At the PBE+D3 level, B1 InN (started as Cmcm) (remark: doubtful: it includes the strain energy of another functional's geometry) shows an energy relative to the zinc blende structure of 172.8 meV/atom.